Calculated properties

| Crystal | Space group | Theory | Formation energy from the elements [eV/atom] |
|---|---|---|---|
| Ti₅WC₆ | P6̄m2 | DFT-r2SCAN | -0.3 |